First-principles data

a Ge dangling bond (backed by three Ge) near the interface of GeO2 on Ge(001) (model 2), 0.0 Å into the Ge from interface 2 | HSE06 (remark: one site in one model; this method failed its lab check on Si and SiC) | Fermi energy relative to the Ge VBM at which charge states 0 and -1 are equally stable: 0.02 eV | trap level depth E_c − E_t for the 0/-1 transition, relative to E_c of germanium: 0.65 eV | (0/-1) charge transition level above the VBM of amorphous GeO2: 3.37 eV | thermodynamic transition level (0/-1), energy below the conduction band minimum of amorphous GeO2: 1.82 eV
an O vacancy near the interface of Al2O3 on Ge(001), 3.5 Å into the amorphous Al2O3 from interface 1, the upper (001) face of Ge against Al2O3, at a site bonded to 3 Al | HSE06 (remark: one site in one model; one charge is only metastable; includes a wider rearrangement of the stack; not converged with the cell's size; a lower structure may be missing; this method missed its lab check) | Fermi energy relative to the Ge VBM at which charge states +2 and +1 are equally stable: 2.40 eV | trap level depth E_c − E_t for the +2/+1 transition, relative to E_c of germanium: -1.73 eV | (+2/+1) charge transition level above the VBM of amorphous Al2O3: 4.67 eV | thermodynamic transition level (+2/+1), energy below the conduction band minimum of amorphous Al2O3: 0.77 eV | Fermi energy relative to the Ge VBM at which charge states +2 and 0 are equally stable: 1.50 eV | trap level depth E_c − E_t for the +2/0 transition, relative to E_c of germanium: -0.83 eV